[HSE06 hybrid DFT] cubic In2O3, Mg substituting for In adjacent to Zn substituting for In, charge -1, spin 1/2, on the In site with 6 O at a mean 2.18 Å and the In site with 6 O at a mean 2.19 Å, about C1 symmetry, nucleus: In with 6 O at 2.14 to 2.26 Å, 2.26 Å from the atom with the most spin (remark: this charge is never the stable one; the isotropic part lacks core polarization): isotropic ¹¹⁵In hyperfine coupling a = -58.3 MHz, axial ¹¹⁵In hyperfine coupling b (A∥ = a + 2b) = -2.51 MHz
[PBEsol on HSE06 geometries] zinc-blende InP (F-43m), B on In's site next to interstitial H, charge 0, spin 1/2, about C3v symmetry, nucleus: In with 4 P at 2.56 to 2.57 Å, 10.76 Å from the atom with the most spin, mean of 3 alike (remark: this charge is never the stable one; the isotropic part lacks core polarization): isotropic ¹¹⁵In hyperfine coupling a = 11.5 MHz, axial ¹¹⁵In hyperfine coupling b (A∥ = a + 2b) = 0.42 MHz